Calculations on an O atom (neighbours Zn at 1.97 Å (which has 4 O), Zn at 2.14 Å (4 O), In at 2.25 Å (6 O), In at 2.34 Å (5 O), In at 2.62 Å (6 O); 2.53 Å from the defect) at interstitial H (charge 0; as H on metal; nearest metals Zn at 1.8 Å, Zn at 2.0 Å, In at 2.2 Å, Zn at 3.1 Å and Zn at 3.1 Å) in amorphous indium zinc oxide with an atomic In:Zn ratio of 1:2 with DFT (r2SCAN) (remark: a learned potential made the glass; the structure isn't a minimum in HSE06; this form is never the stable one in HSE06) yield a s-projected atomic spin population (PAW sphere) of 0.002 electrons and a p-orbital spin population in the atom's PAW sphere of 0.078 electrons. With HSE06 on r²SCAN geometries, we obtain for an O atom (bonded to 2 In and 1 Ga; 3.17 Å from the defect) at interstitial H (charge -1; as H on metal; nearest metals In at 1.7 Å, In at 2.0 Å, Ga at 3.2 Å, Ga at 3.5 Å and In at 3.5 Å) in amorphous indium gallium oxide with an atomic In:Ga ratio of 1:1 (remark: such values missed their lab check; a learned potential made the glass; usually not the lowest form at this charge; includes a lasting rearrangement of the glass) a nuclear quadrupole coupling constant C_Q of ¹⁷O of 5.39 MHz.